Calculated properties

Ge₂₃O₄₄(CO₄) [C2], window: 1000 1400 / HSE06 / wavenumber of the most intense infrared band in the 1000–1400 cm⁻¹ region (HSE06) 1094 cm⁻¹ / HSE06 band strength of the strongest infrared absorption between 1000 and 1400 cm⁻¹ 869 km/mol per formula unit / ΣI_IR/V (1000–1400 cm⁻¹, HSE06) 2.08 km/mol per Å³ / fraction of the full spectrum's total infrared intensity carried by the strongest line from 1000 to 1400 cm⁻¹, calculated with HSE06 2 % / highest zone-centre vibrational wavenumber from HSE06, excluding the LO shift 1094 cm⁻¹